{"compound": "monoclinic Rb₂Li₂Zn₂TeS₃", "space_group": "C2, No. 5", "method": "r2SCAN", "energy of mixing from RbLiZnTe2 and RbLiZnS2 in the I-4m2 structure [meV/atom]": 25.41}